First-principles data

When substitutional Ta solute on the Ru site at the (0001) deformation fault (I2) in hexagonal Ru (space group P6₃/mmc) is calculated with r2SCAN (remark: not checked against measurements), the E_seg at the site nearest the fault plane, negative for binding is -0.292 eV.

When P on Cu's site at the top of the slip by 1/6[11-2] on (111) in Cu (space group Fm-3m) is calculated with r2SCAN (remark: not checked against measurements), the E_seg at the site nearest the fault plane, negative for binding is -0.140 eV and the Δγ per 1% of sites (dilute random solution estimate) is -9.7 mJ/m².

When substitutional Ga on the In site at the (111) intrinsic stacking fault in cubic InAs (space group F-43m) (defect charge of 0) is calculated with r²SCAN (VASP) (remark: not checked against measurements), the E_seg at the site nearest the fault plane, negative for binding is 0.020 eV and the segregation energy at the lowest-energy site near the fault (negative = bound) is 0.002 eV.

We ran r2SCAN on silicon at a substitutional carbon site at the extrinsic stacking fault on the (111) plane in cubic SiC (space group F-43m) (defect charge of 0) (remark: not checked against measurements) and found that its E_seg at the site nearest the fault plane, negative for binding is -0.032 eV and its Δγ per 1% of sites (dilute random solution estimate) is 2.2 mJ/m².

When Ga on Mo's site at the top of the slip by 1/2[11-1] on (112) in Mo (space group Im-3m) is calculated with PBEsol on r²SCAN geometries (remark: not checked against measurements), the E_seg at the site nearest the fault plane, negative for binding is -0.632 eV.

We ran RPBE on r²SCAN geometries on Ti_Ir at the unstable stacking fault along the 1/6[11-2] slip path on (111) in cubic Ir (space group Fm-3m) (remark: not checked against measurements) and found that its E_seg at the site nearest the fault plane, negative for binding is 0.010 eV and its segregation energy at the lowest-energy site near the fault (negative = bound) is -0.148 eV.